## Ba$_{4}$MgAg$_{3}$ in #25, neutral Ba vacancy defect
r2SCAN results
change in total cell magnetization due to one vacancy: 0.36 μB

## MgSb$_{4}$Se$_{7}$ in #12, neutral Sb vacancy defect
r²SCAN+rVV10 results
change in total cell magnetization due to one vacancy: 0.00 μB

## perovskite HoScO$_{3}$, neutral O vacancy defect
r2SCAN results
remark: 4f moments left out
change in total cell magnetization due to one vacancy: 0.00 μB

## Sn$_{2}$Te$_{2}$Se in #166, neutral Se vacancy defect
r²SCAN+rVV10 results
change in total cell magnetization due to one vacancy: 0.00 μB

## ZrCuAu in #107, neutral Zr vacancy defect
r2SCAN results
change in total cell magnetization due to one vacancy: -1.48 μB

## Mg$_{2}$Cd$_{2}$Te$_{3}$Se in #115, neutral Cd vacancy defect
r²SCAN+rVV10 results
change in total cell magnetization due to one vacancy: 0.00 μB

## BaCdSb$_{2}$ in #62, neutral Cd vacancy defect
r²SCAN+rVV10 results
change in total cell magnetization due to one vacancy: 0.00 μB

## Ag$_{2}$InAlSe$_{4}$ in #82, neutral Ag vacancy defect
r2SCAN results
change in total cell magnetization due to one vacancy: 0.00 μB

## RbCuSe$_{4}$ in #19, neutral Cu vacancy defect
r2SCAN results
change in total cell magnetization due to one vacancy: 0.95 μB

## Y$_{7}$Pt$_{3}$ in #186, neutral Pt vacancy defect
r2SCAN results
change in total cell magnetization due to one vacancy: -0.84 μB

## Sr$_{2}$Bi$_{2}$S$_{5}$ in #164, neutral S vacancy defect
r²SCAN+rVV10 results
change in total cell magnetization due to one vacancy: 0.00 μB

## Li$_{2}$Pt$_{3}$Si in #166, neutral Pt vacancy defect
r2SCAN results
change in total cell magnetization due to one vacancy: 0.00 μB